ordered In$_{0.8}$Al$_{0.2}$As$_{0.6}$Sb$_{0.4}$(010) surface (space group #8), film 6.5 angstroms in thickness
functional: DFT-r2SCAN
conduction band minimum below the vacuum level: 4.43 eV

AgCN$_{4}$H$_{4}$ (space group #2)
functional: HSE06+D3(BJ)
computed largest eigenvalue gap in the neighborhood of the Fermi level: 4.082 eV
computed ε(lowest unoccupied) − ε(highest occupied): 4.082 eV

ScGaO3 (space group C2/c)
functional: DFT-r2SCAN
average volume per atom: 11.8 Å³/atom

NaH$_{2}$S$_{2}$O$_{4}$ (space group #5), Se$_\text{O}$ (site 3 of 4), 12.5% Se substitution
functional: MS0
computed largest eigenvalue gap in the neighborhood of the Fermi level: 3.548 eV
computed ε(lowest unoccupied) − ε(highest occupied): 3.548 eV